Calculated properties

[r²SCAN+rVV10] Au/Ir(111) (single adatom, 3% biaxial tensile strain) (remark: the program warned about an electronic state): shortest adatom–Ir bond length at the global-minimum site = 2.68 Å, zad − z_top(clean) at the lowest-energy site = 2.10 Å, Bader partial charge at the energetically preferred site = -0.09 e, adatom local spin magnetic moment, magnitude, by Hirshfeld analysis at the energetically most favorable site = 0.00 Bohr magnetons, energy cost of moving from the fcc to the hcp hollow = 0.088 eV